When a $\mathrm{C_{i}}$ center in baddeleyite (ZrO$_{2}$) (charge +1, spin 1/2, about C1 symmetry, nucleus: Zr with 7 O at 2.04 to 2.26 Å, 3.02 Å from the atom with the most spin) is calculated with DD-PBE0 on HSE06 geometries (remark: this charge is never the stable one; the isotropic part lacks core polarization), the ⁹¹Zr anisotropic hyperfine coupling constant b (A∥ = a + 2b) is -2.55 MHz.